First-principles data

formula & system & functional & remark & piezoelectrically stiffened longitudinal sound velocity along the c axis [km s⁻¹] \\
\hline
wurtzite AlN with 4.17% Zn and 4.17% Ge on the cation sublattice & stress-free, one quasi-random Al44Zn2Ge2N48 cell & r2SCAN & - & 10.75 \\
wurtzite AlN with Be on 8.33% of the cation sites and Ge on 8.33% of the cation sites & stress-free, one quasi-random Al40Be4Ge4N48 cell & r2SCAN & - & 10.63 \\
wurtzite Al0.67Sc0.33N with La on 16.7% of the cation sites & (0001) film at -2% biaxial strain, one quasi-random Al24Sc16La8N48 cell & LDA & not checked against measurements & 7.26 \\
indium-doped wurtzite Al$_{0.75}$Sc$_{0.25}$N (2.08% of cation sites) & stress-free, one quasi-random Al35Sc12InN48 cell & LDA & - & 8.99 \\
wurtzite ZnO with 16.7% Li and 16.7% Al on the cation sublattice & stress-free, one quasi-random Zn32Li8Al8O48 cell & r2SCAN & not checked against measurements & 6.40 \\
wurtzite GaN with 33.3% Mg and 16.7% Nb on the cation sublattice & stress-free, one quasi-random Ga24Mg16Nb8N48 cell & LDA & not checked against measurements & 6.66 \\
neodymium-doped wurtzite GaN (8.33% of cation sites) & stress-free, one quasi-random Ga44Nd4N48 cell & PBEsol & not checked against measurements & 7.21 \\
wurtzite Zn$_{0.67}$Mg$_{0.33}$O with zirconium substituted on 2.08% of cation sites and a compensating cation-vacancy concentration of 2.08% of cation sites & stress-free, one quasi-random Zn30Mg16ZrO48 cell & HSE06 & not checked against measurements & 6.33 \\
oxygen-deficient wurtzite Zn$_{0.67}$Mg$_{0.33}$O (4.17% of O sites vacant, no charge compensation) & stress-free, one quasi-random Zn32Mg16O46 cell & HSE06 & not checked against measurements & 6.45 \\
gadolinium-doped wurtzite AlN (33.3% of cation sites) & (0001) film at +3% biaxial strain, one quasi-random Al32Gd16N48 cell & r²SCAN+rVV10 & not checked against measurements & 6.84 \\
wurtzite Al$_{0.67}$Sc$_{0.33}$N with germanium substituted on 18.8% of cation sites and a compensating cation-vacancy concentration of 6.25% of cation sites & stress-free, one quasi-random Al20Sc16Ge9N48 cell & HSE06 & - & 7.82 \\
wurtzite AlN with Y on 8.33% of the cation sites, with the dopants filling whole columns along c & stress-free, Al44Y4N48 cell & r²SCAN+rVV10 & - & 10.43 \\
wurtzite AlN with Li on 12.5% of the cation sites and P on 12.5% of the cation sites & stress-free, one quasi-random Al36Li6P6N48 cell & LDA & - & 9.34 \\
wurtzite GaN with Sc on 25% of the cation sites & (0001) film at +3% biaxial strain, one quasi-random Ga36Sc12N48 cell & r2SCAN & not checked against measurements & 6.98 \\
Mg-doped wurtzite Al$_{0.67}$Sc$_{0.33}$N with 6.25% cation substitution and compensating N vacancies on 2.08% of N sites & stress-free, one quasi-random Al29Sc16Mg3N47 cell & r2SCAN & - & 8.54 \\
wurtzite GaN with 16.7% Ca and 8.33% Ta on the cation sublattice & stress-free, one quasi-random Ga36Ca8Ta4N48 cell & PBEsol & not checked against measurements & 6.49 \\